Simulation summary

alpha-quartz SiO2, Te atom occupying an O lattice site, total spin moment of 1 μB in the +3 charge state and 2 μB in the +2 charge state | DD-r²SCAN (remark: it has rearranged away from the named sites; an unsure charge correction; such values missed their lab check) | vertical emission energy if radiative (electron capture at charge +3): 5.98 eV | vertical photoionization energy (hole release from charge +3): 4.60 eV
polar orthorhombic (space group No. 29) ZrO2 co-substituted with Al (6.25% of cation sites) and Gd (6.25% of cation sites) plus compensating O-site vacancies (3.12% of O sites), 0 GPa, Zr28Al2Gd2O62 quasirandom supercell, single configuration, single domain, 1-axis on the long axis, 3-axis on the polarization vector as defined from cubic fluorite | LDA (remark: not checked against measurements; a more distorted form of the stress-free polar phase is lower) | elastic constant C44: 71 GPa | elastic constant C55: 58 GPa | elastic constant C66: 102 GPa